Calculated properties

crystal  space group  system  functional  result
calcium magnesium nitride  P-3m1, trigonal  -  DFT (r2SCAN)  electronic dielectric constant 5.16; ε_ion 10.5; refr. index 2.27; refractive index anisotropy (Δn) 0.094; below-gap reflectance 0.151; electronic dipole polarizability 9.06 Å³ per formula unit
Ca3MgO4  Pmmm, orthorhombic  electrons in the conduction band  HSE06 + SOC  absolute Seebeck coefficient S(T = 600 K) at doping level N = 1e+18 cm⁻³ -582 μV K⁻¹; absolute Seebeck coefficient S(T = 600 K) at doping level N = 1e+19 cm⁻³ -387 μV K⁻¹; absolute Seebeck coefficient S(T = 600 K) at doping level N = 1e+20 cm⁻³ -210 μV K⁻¹; absolute Seebeck coefficient S(T = 600 K) at doping level N = 1e+21 cm⁻³ -85 μV K⁻¹
Zr5Ir3  P63/mcm, hexagonal  -  DFT (r2SCAN)  median phonon energy weighted by contribution to the resistivity at 77 K 11 meV
BiInTe  Pnma, orthorhombic  evaluated at temperature T = 300 K  r2SCAN+rVV10  κL along a in a single 100 nm grain 1.1 W m-1 K-1; intragranular κ_lat along the b axis (grain size 100 nm) 2.6 W m-1 K-1; intragrain lattice thermal conductivity along c for a grain size of 100 nm 0.73 W m-1 K-1
Na2ZnSi3O8  P21, monoclinic  -  DFT (r2SCAN)  C44 25.8 GPa; C55 33.5 GPa; C66 51.5 GPa; C15 -8.0 GPa; C25 -3.0 GPa; C35 -5.4 GPa
La2SnS5  Pbam, orthorhombic  evaluated at temperature T = 600 K  DFT (r2SCAN)  lattice component of thermal conductivity (κl) 1.2 W m-1 K-1; lattice contribution to thermal conductivity in the isotopically pure limit 1.2 W m-1 K-1; lattice thermal conductivity κL for 100 nm grains 1.0 W m-1 K-1; thermal diffusivity due to phonons 0.65 mm²/s; CV/V 1.78 MJ/(m³ K); anharmonic linewidth/frequency (heat-capacity-weighted, %) 5.3
potassium tetrafluorobromate  I4/mcm, tetragonal  -  DFT (r2SCAN)  frequency of the highest polar LO mode 581 1/cm
C6H12Cl2GeSe2  Cmc21, orthorhombic  positive charge carriers (holes)  r2SCAN + SOC  absolute Seebeck coefficient S(T = 900 K) at doping level N = 1e+18 cm⁻³ 730 μV K⁻¹; absolute Seebeck coefficient S(T = 900 K) at doping level N = 1e+19 cm⁻³ 531 μV K⁻¹; absolute Seebeck coefficient S(T = 900 K) at doping level N = 1e+20 cm⁻³ 332 μV K⁻¹; absolute Seebeck coefficient S(T = 900 K) at doping level N = 1e+21 cm⁻³ 124 μV K⁻¹